[PET-OMAD-S (machine-learned potential)] intermetallic HfTi3Ni4Sn4 (P-43m, no. 215): vt (polycrystal) = 2.907 km s⁻¹, Debye temperature derived from elastic moduli = 372.8 K
[DFT (PBEsol)] Mg4SnSi (P4/mmm): vt (polycrystal) = 3.409 km s⁻¹, Debye temperature derived from elastic moduli = 393.7 K [expt.: Mg2Si0.5Sn0.5 (alloy, Fm-3m): Debye temperature = 262 K (polycrystal, calorimetric, Sb-doped; from T3 term counting one oscillator per formula unit, low-temperature heat capacity)]
[DFT (PBEsol)] MgZnO2 (R-3m), +1.5% biaxial strain in the (0001) plane: vt (polycrystal) = 3.868 km s⁻¹, Debye temperature derived from elastic moduli = 601.7 K
[DFT (PBEsol)] CaCd3O4 (Pm-3m): vt (polycrystal) = 2.897 km s⁻¹, Debye temperature derived from elastic moduli = 408.9 K
[DFT (PBEsol)] Ba2SeS (P4/mmm, no. 123): vt (polycrystal) = 2.261 km s⁻¹, Debye temperature derived from elastic moduli = 231.9 K
[DFT (PBEsol)] scandium bismuth antimonide Sc4BiSb3 (Pm-3m, no. 221): vt (polycrystal) = 2.378 km s⁻¹, Debye temperature derived from elastic moduli = 270.1 K
[PET-OMAD-S (machine-learned potential)] Cd4Se3S (P-43m, no. 215): vt (polycrystal) = 1.629 km s⁻¹, Debye temperature derived from elastic moduli = 181.8 K
[PET-OMAD-S (machine-learned potential)] aluminum indium antimonide AlInSb2 (P-4m2, no. 115): vt (polycrystal) = 2.182 km s⁻¹, Debye temperature derived from elastic moduli = 228.6 K
[PET-OMAD-S (machine-learned potential)] lanthanum scandium arsenide LaSc3As4 (Pm-3m, no. 221): vt (polycrystal) = 2.566 km s⁻¹, Debye temperature derived from elastic moduli = 301.5 K
[PET-OMAD-S (machine-learned potential)] K8Se3S (Pm-3m, no. 221): vt (polycrystal) = 1.943 km s⁻¹, Debye temperature derived from elastic moduli = 196.0 K
[DFT (PBEsol)] GaB2N2P (I-4m2, no. 119): vt (polycrystal) = 6.131 km s⁻¹, Debye temperature derived from elastic moduli = 949.5 K
[DFT (PBEsol)] intermetallic TiRu (R-3m, no. 166): vt (polycrystal) = 3.628 km s⁻¹, Debye temperature derived from elastic moduli = 498.7 K